First-principles data

Pd8Si2S [C2/m], (110) surface, 3.8 Å film
functional: r²SCAN
electron work function: 4.58 eV

La6BiSb3Te2 [P-1], K atom occupying a La lattice site (KLa) (next to 1 Bi, 3 Sb and 2 Te), 1 in 18
functional: MACE-MPA-0 (machine-learned potential)
substitution energy: 1.58 eV

PdIn4 [P4/nbm], (001) surface, 17.4 Å film
functional: GGA-PBEsol
mean nearest-neighbour (NN) spacing: 2.753 Å
distance between the top and bottom atomic planes of the slab: 14.43 Å
minimum distance between any two atoms: 2.723 Å

TiTa2Si2 [P4/mbm], Al atom occupying a Si lattice site (AlSi), 1 in 12
functional: GGA-PBEsol
substitution energy: 1.11 eV

4H(a)-TaSe2, Sn atom occupying a Se lattice site (SnSe) (site 1 of 4), 1 in 32
functional: LDA
remark: doubtful: the cells may differ in a second way, such as a distortion that only some of them made, so their differences needn't come from the stated change
electronic density of states near the Fermi level (within about 0.4 eV): 0.528 states/eV per atom

Cd6SeTe5 [P3m1], neutral Cd vacancy (VCd) (site 4 of 6), 36-atom cell
functional: LDA
theoretical energy separation between the highest filled and lowest empty states: 0.000 eV

SrSi2-type BaSi2, Zr atom occupying a Ba lattice site (ZrBa), 1 in 8
functional: PET-OMat-S+D3(BJ) (machine-learned potential)
substitution energy: 1.50 eV

SbAs3Te6 [P21/m], Pb atom occupying an As lattice site (PbAs) (site 1 of 3), 1 in 12
functional: HSE06+D3(BJ)
remark: doubtful: it includes the strain energy of another functional's geometry
substitution energy: -0.15 eV